HSE gives Na_{i}× in monoclinic K2NaInAs2 (C2/c, #15) (24-atom cell, μ_i = μ_i(pure element)) (remark: doubtful: it includes the strain energy of another functional's geometry) a formation energy E_f of 1.34 eV.

r²SCAN gives V_{Ge}× (next to 5 Ge and 5 Mo) in monoclinic Mo2SiGe3 (Cm, #8) (36-atom cell, μ_i = μ_i(pure element)) a formation energy E_f of 1.81 eV.

HSE gives V_{P}× in tetragonal CaFeIrP2 (I-4m2, #119) (25-atom cell, μ_i = μ_i(pure element)) (remark: doubtful: it includes the strain energy of another functional's geometry) a formation energy E_f of 3.31 eV.

AM05 gives Cd_{Zn}× (site 2 of 2) in trigonal MgCdZn4O6 (P3, #143) (36-atom cell, μ_i = μ_i(pure element)) (remark: doubtful: it includes the strain energy of another functional's geometry) a formation energy E_f of 1.39 eV.

HSE gives N_{i}× in trigonal Ga2Al4N5P (P3m1, #156) (36-atom cell, μ_i = μ_i(pure element)) (remark: doubtful: it includes the strain energy of another functional's geometry) a formation energy E_f of -0.38 eV.

SevenNet-0 (machine-learned potential) gives Zr_{Hf}× in tetragonal HfZrGe2As2 (P4mm, #99) (24-atom cell, μ_i = μ_i(pure element)) a formation energy E_f of -0.24 eV.

r²SCAN+rVV10 predicts that V_{N}× (next to 2 Al, 3 In and 1 Sc) in monoclinic Sc4In3AlN8 (Pm, #6) (32-atom cell, μ_i = μ_i(pure element)) has a formation energy E_f of 2.76 eV.

GGA-PBEsol predicts that a neutral Ba interstitial in Ba2Au (I4/mmm) (27-atom cell, Ba-rich) has a formation energy E_f of 2.17 eV.

HSE gives V_{Sb}× (site 3 of 3) in rhombohedral In6AlSb7 (R3, #146) (42-atom cell, μ_i = μ_i(pure element)) (remark: doubtful: it includes the strain energy of another functional's geometry) a formation energy E_f of 3.20 eV.

GGA-PBEsol predicts that Bi_{i}× in orthorhombic CaSn2Bi2 (Cmcm, #63) (30-atom cell, μ_i = μ_i(pure element)) has a formation energy E_f of 1.16 eV.

r²SCAN gives V_{As}× (site 3 of 8) in rhombohedral In3Ga5As8 (R3m, #160) (48-atom cell, μ_i = μ_i(pure element)) (remark: doubtful: the cells may differ in a second way, such as a distortion that only some of them made, so their differences needn't come from the stated change) a formation energy E_f of 3.56 eV.

PET-MAD-S 1.6 (machine-learned potential) gives V_{Hf}× in hexagonal HfN (P6_3/mmc, #194) (36-atom supercell, Hf-rich conditions) a formation energy E_f of 3.37 eV.

r²SCAN predicts that V_{Al}× (next to 1 Br) in monoclinic Al2Te2ClBr (Cm, #8) (36-atom cell, μ_i = μ_i(pure element)) (remark: doubtful: it includes the strain energy of another functional's geometry) has a formation energy E_f of 3.50 eV.

GGA-PBEsol gives neutral vanadium on the Au site in tetragonal V2MoAu (P4/mmm, #123) (32-atom cell, μ_i = μ_i(pure element)) a formation energy E_f of 0.06 eV.

MACE-MPA-0 (machine-learned potential) gives a neutral Hf-on-Cu antisite in HfRh2Cu (P4/mmm) (32-atom cell, from the pure elements) a formation energy E_f of -0.86 eV.

rMS-RPBEl predicts that W_{Ta}× in cubic Ta2WMo (Fm-3m, #225) (32-atom cell, μ_i = μ_i(pure element)) (remark: doubtful: it includes the strain energy of another functional's geometry) has a formation energy E_f of 0.04 eV.